{"formula": "2H-AlN", "case": "Os on the Al site, charge -2, spin 3/2, about C3v symmetry, nucleus: Al with 4 N at 1.82 to 1.93 Å, 2.84 Å from the atom with the most spin, mean of 3 alike", "xc": "PBEsol on HSE06 geometries", "remark": "the isotropic part lacks core polarization", "isotropic hyperfine parameter a for ²⁷Al [MHz]": 5.12, "axial part b of the aluminum-27 hyperfine interaction (A∥ = A_iso + 2b) [MHz]": 0.59}
{"formula": "Al(CH3)2Cl* → Al(CH3)2* + Cl* on Al-precovered Al/Co-terminated CoAl(110) (14.3 Al/nm²)", "case": "0.91 nm² cell", "xc": "rev-vdW-DF2", "remark": "this method missed its lab check on clean surfaces' barriers; the clean surface's value is doubtful; further bonds break past the saddle", "transition-state energy relative to that on the clean surface, both referenced to the gas phase [eV]": 0.14}
{"formula": "a-InZnO (In:Zn = 1:5)", "case": "O atom (bonded to 2 In and 2 Zn; 3.59 Å from the defect) at an O vacancy holding one H (charge +1; as H on metal; the missing O was bonded to 1 In and 3 Zn; nearest metals In at 2.0 Å, Zn at 2.1 Å, Zn at 2.3 Å, Zn at 3.1 Å and Zn at 3.2 Å)", "xc": "HSE06 on r²SCAN geometries", "remark": "such values missed their lab check; a learned potential made the glass", "C_Q (e²qQ/h) of ¹⁷O [MHz]": 3.94}
{"formula": "zircon (ZrSiO4)", "case": "Al on the Si site, charge 0, spin 1/2, about Cs symmetry, nucleus: Zr with 8 O at 2.07 to 2.30 Å, 2.22 Å from the atom with the most spin", "xc": "HSE06 hybrid DFT", "remark": "a lower, rearranged state exists; the sign means little, as η is near 1", "⁹¹Zr nuclear quadrupole coupling constant (NQCC) [MHz]": -14.7, "EFG asymmetry parameter η": 1}
{"formula": "Al7BN8", "sg": "Cm, #8", "case": "interstitial W, an ordered alloy", "xc": "HSE06 hybrid DFT", "remark": "a lower state may be missing; this method missed its lab check on levels", "zero-phonon line energy E_ZPL for capture of an electron by the defect with charge +1 [eV]": 2.76, "d_FC (electron capture, initial charge state +1) [eV]": 0.76, "average vibrational quantum for electron capture by a centre of charge +1 [meV]": 103, "HR factor S, lower limit (e⁻ capture, charge state +1)": 7.4, "classical barrier for nonradiative electron capture in the +1 charge state [eV]": 1.31, "PL peak position for radiative electron capture by the +1 charge state [eV]": 2.00}
{"formula": "β-Si3N4(0001) with surface densities of 6.0 nm⁻² for NH2 and 6.0 nm⁻² for NH", "case": "band of the rock of CH3 bonded to N (the higher in wavenumber of 2 such; 3 modes per cell) at the reacting site after the step N-H* + Hf(NMe2)4 → N-Hf(NMe2)3* + HNMe2, 1.5 nm² cell", "xc": "r²SCAN+rVV10", "remark": "such values missed their lab check in r2SCAN+rVV10; the product may have lower forms", "harmonic vibrational frequency of the band's lowest mode [cm^-1]": 1251, "harmonic wavenumber of the highest mode in the band [cm^-1]": 1267, "harmonic infrared absorption frequency for surface-normal polarisation [cm^-1]": 1265, "harmonic vibrational frequency (E ∥ surface) [cm^-1]": 1258}
{"formula": "the reaction Al(CH3)2BrCl* → Al(CH3)BrCl* + CH3* on Al-terminated D023-ZrAl3(110)", "xc": "harmonic transition-state theory on RPBE//rev-vdW-DF2", "log₁₀ of the forward rate constant k_f (s⁻¹) at 200 °C": -1.4, "log₁₀ of the forward rate constant k_f (s⁻¹) at 300 °C": 0.9, "log₁₀ of the forward rate constant k_f (s⁻¹) at 400 °C": 2.5, "log10 k_b (s⁻¹ per site, unit coverages) at 300 °C": -2.2}
{"formula": "Mn diffusion along the Cu Σ5(001) twist GB (fcc)", "xc": "RPBE", "remark": "the same calculation in r2SCAN missed its lab check; may depend on the cell's width", "segregation energy, E_seg, with respect to the most stable bulk site in Cu (negative for attraction) [eV]": -0.15}
{"formula": "a Si vacancy near the interface of SiO2 on Si0.75Ge0.25(110) strained to Si", "case": "8.7 Å into the Si0.75Ge0.25 from interface 1, at a site bonded to 3 Ge + 1 Si", "xc": "HSE06 hybrid DFT", "remark": "one site in one model", "net spin moment of the cell at charge +2 [μ_B]": 0.00, "shortest Ge-Ge distance across the vacancy in charge state +2 [Å]": 3.69}
{"formula": "TaN", "sg": "P-6m2, #187", "case": "Rh diffusing by the vacancy mechanism, on Ta's site, paired with a vacancy of Ta", "xc": "r2SCAN meta-GGA", "remark": "not checked against measurements", "E_b(solute–vacancy), with E_b > 0 for attraction [eV]": 0.87}
{"formula": "3C-SiC", "case": "Ag on the Si site, net spin 2 μB at charge -1 and 1 μB at charge -2", "xc": "r2SCAN meta-GGA", "remark": "the spin is unsure; one charge would lose its carrier to a band; this method missed its lab check", "trap level E_t − E_v (1-/2-) [eV]": 1.74, "trap depth E_c − E_t (1-/2-) [eV]": -0.02}
{"formula": "O vacancy near the HfO2/SiO2/Si0.75Ge0.25(001) interface (Si0.75Ge0.25 strained to Si)", "case": "2.6 Å into the amorphous SiO2 from interface 1, the upper (001) face of Si0.75Ge0.25 against SiO2, total charge 0, reaction: among the atoms of Si-Si + a free H atom, a step that breaks Si-H and forms Si-Si and Si-H", "xc": "HSE06 hybrid DFT", "remark": "one path at one site in one model; the start was held apart, and is no minimum; not checked against measurements", "ΔE = E_final − E_initial [eV]": -2.22}